Ag2 F14 Ti2 Zn1 [C2/m] | DFT-r2SCAN | formation energy: -2.7 eV/atom
ZrSi2 [P6222] | DFT-r2SCAN | density ρ: 4.909 g/cm3 | mean NN distance: 2.696 Å | unit-cell parameter a: 5.000 Å | unit cell dimension c: 6.907 Å | average of the 10 shortest interatomic distances from the Zr site: 2.829 Å [observed: ZrSi2 (orthorhombic, Cmcm): density 4.88 g/cm³ (theoretical density)]
Al3 Fe2 Rh1 Zr3 [P-62m] | DFT-HSE06 (remark: without LO-TO splitting) | maximum zone-center phonon frequency (no LO-TO splitting): 350 cm-1
C1 Hf1 Ti1 [P4/nmm] | SCAN+rVV10 | mean density of states in a window of roughly ±0.2 eV centred on EF: 0.524 states/eV per atom
strontium hafnate [Cmcm], under uniaxial strain of +2% in the [100] direction, other dimensions fixed | DFT-HSE06 | mean NN distance: 2.042 Å | shortest O–X distance (X in the first shell): 1.861 Å | longest O bond length in the first coordination shell: 2.079 Å
Cl1 Pr1 Te1 [P4/nmm] | SevenNet-0 (machine-learned potential) | formation energy: -1.9 eV/atom
GaB5N3Sb3 [Cm] | DFT-HSE06 | mean density of states in a window of roughly ±0.4 eV centred on EF: 0.107 states/eV per atom
CrAu6In [P4/mmm], no spin | r2SCAN-L (remark: doubtful: it includes the strain energy of another functional's geometry) | energy referenced to the state obtained from a ferromagnetic (FM) initial guess: 2051 meV per Cr atom
platinum(II) oxide [P63mc] | SCAN (remark: doubtful: it includes the strain energy of another functional's geometry) | relative energy E_rel (reference: P42/m structure): 479.8 meV per atom
Cd4 Hf1 Sc3 [P4/mmm], lattice parameters set to Sc3HfZn4 values | MACE-MPA-0 (machine-learned potential) | elastic stiffness coefficient c44: 108.6 GPa | ν_VRH: 0.376
Cu1 Fe1 Ga8 Rh6 [I4/mmm] | DFT-r2SCAN (remark: doubtful: it includes the strain energy of another functional's geometry) | formation energy: -0.5 eV/atom
Ag3 As2 Cs1 Rb2 [R-3m] | DFT-HSE06 | effective mass of electrons: 0.35 m0